Calculated properties

Hf$_{2}$CSi in P6$_{3}$/mmc, (11-20)-oriented surface, 8.1 Å thick by HISS (remark: doubtful) → density of electronic states g(E) within roughly 0.2 eV on either side of the Fermi level 0.404 states/eV per atom
cubic Cs2TaI6(111) surface in No. 225, 13.1 Å film by DFT-LDA → work function Φ 4.1 eV